formula  functional  remark  result
the reaction RhCl(CO)2* + Si* → Rh(CO)2* + SiCl* on Rh(111)  harmonic transition-state theory on rev-vdW-DF2  this method missed its lab check on barriers; a ligand is bound by another atom than usual  log10 of the backward rate constant in s⁻¹ (300 °C, per site at unit coverages) 6.5
bond scission in adsorbed SiCl₂F₂ yielding SiClF₂* + Cl* on the Ni/Si termination of NiSi(010) (Miller indices for b < a < c)  harmonic transition-state theory on RPBE//rev-vdW-DF2  -  log10 of the backward rate constant in s⁻¹ (300 °C, per site at unit coverages) 0.3; log10 of the reaction probability per collision from the gas (300 °C) -12.3